fluorite-type CuAl2(110) (#225), 8.1 Å thick film | PBE+D4 (remark: doubtful) | density of states within about 0.2 eV of the Fermi level: 0.536 states/eV per atom
TiHf3C2N2(110) (#99), 9.1 Å thick film | vdW-DF-C09 | work function: 3.05 eV